Calculated properties

We ran hybrid DFT (HSE06) on SnGe2SiSe8 (space group P-4) and found that its E_f is -0.38 eV per atom.
We ran OFR2 on Ca₂Ir₂Al (space group #71) (remark: doubtful: it includes the strain energy of another functional's geometry) and found that its E_f is -0.63 eV per atom.
We ran hybrid DFT (HSE06) on YLu2Au3 (space group P4/mmm) (remark: doubtful: it includes the strain energy of another functional's geometry) and found that its E_f is -0.89 eV per atom.
We ran WC on Sn₇Si₂C₃ (space group #156) (remark: doubtful: it includes the strain energy of another functional's geometry) and found that its E_f is 0.50 eV per atom.
When Cr₃Sn (space group #223) is calculated with DFT (r2SCAN), the E_f is 0.49 eV per atom.
When Ba₂BiI (space group #166) is calculated with WC (remark: doubtful: it includes the strain energy of another functional's geometry), the E_f is -1.41 eV per atom.
We ran DFT (r2SCAN) on NbGeW2Si2 (space group Amm2) and found that its E_f is 0.15 eV per atom.
When sodium bismuth sulfide (NaBiS₂) (space group #65) is calculated with PBEsol+D3(BJ) (remark: doubtful: it includes the strain energy of another functional's geometry), the E_f is -1.01 eV per atom.
When CoRh2Se4 (space group C2/m) is calculated with DFT (r2SCAN), the E_f is -0.43 eV per atom.
When Mg₂CoPN₄ (space group #121) is calculated with hybrid DFT (HSE06) (remark: doubtful: it includes the strain energy of another functional's geometry), the E_f is -0.61 eV per atom.
We ran r²SCAN+D3(BJ) on WNb3Se8 (space group P-6m2) and found that its E_f is -0.88 eV per atom.
When Li₉Zn₂ (space group #12) is calculated with DFT (PBEsol), the E_f is -0.05 eV per atom.
When Ta₃Ga₄ (space group #71) is calculated with PET-OMat-S (machine-learned potential), the E_f is -0.05 eV per atom.
We ran TM on Ta₂NbIr₃Ga₃ (space group #38) (remark: doubtful: it includes the strain energy of another functional's geometry) and found that its E_f is -0.60 eV per atom.
We ran MACE-MPA-0 (machine-learned potential) on HfSn₃TeS₇ (space group #6) (remark: doubtful: it includes the strain energy of another functional's geometry) and found that its E_f is -0.61 eV per atom.
When Cr₂Ru (space group #164) is calculated with r²SCAN+rVV10 (remark: doubtful), the E_f is 0.15 eV per atom.
When Co3Pd (space group Imm2) is calculated with DFT (PBEsol), the E_f is 0.08 eV per atom.
We ran DFT (PBEsol) on NpSbS (space group P4/nmm) and found that its E_f is -0.84 eV per atom.
When W₂Rh₂CoAl₅ (space group #2) (P1̄ ordering) is calculated with DFT (r2SCAN), the E_f is -0.47 eV per atom.
When TiNb₃SSe₇ (space group #156) is calculated with rVV10, the E_f is -0.90 eV per atom.
When Ti₂NbVSi₄ (space group #47) is calculated with WC (remark: doubtful: it includes the strain energy of another functional's geometry), the E_f is -0.49 eV per atom.
When In₂Sn₅ (space group #166) is calculated with MS-PBEl (remark: doubtful: it includes the strain energy of another functional's geometry), the E_f is 0.03 eV per atom.
When NiAu5 (space group P2/m) is calculated with BEEF-vdW (remark: doubtful: it includes the strain energy of another functional's geometry), the E_f is 0.09 eV per atom.
We ran DFT (PBEsol) on Ni₂Co₃In₃ (space group #189) and found that its E_f is 0.17 eV per atom.
When IrCo5Ni (space group Cmcm) is calculated with hybrid DFT (HSE06) (remark: doubtful: it includes the strain energy of another functional's geometry), the E_f is -0.06 eV per atom.
We ran rVV10 on C₂H₆Cl₂SO (space group #4) and found that its E_f is -0.33 eV per atom.
When TaWFe₄ (space group #164) is calculated with MACE-MPA-0 (machine-learned potential), the E_f is -0.10 eV per atom.
When Ge4S2SeTe (space group R3m) is calculated with DFT (PBEsol) (remark: doubtful: it relaxed to a cell whose proportions differ from the given one's by over 8%), the E_f is -0.20 eV per atom.
We ran AM05 on Ca5Se4Te (space group I4/m) (remark: doubtful: it includes the strain energy of another functional's geometry) and found that its E_f is -1.91 eV per atom.
When Ba₂Al₇Sn (space group #115) is calculated with PET-OMat-S (machine-learned potential), the E_f is -0.25 eV per atom.
We ran hybrid DFT (HSE06) on weberite-type La₃NbO₇ (space group #62) and found that its E_f is -3.42 eV per atom.
We ran DFT (PBEsol) on Al₆C₃N₂ (space group #166) and found that its E_f is -0.51 eV per atom.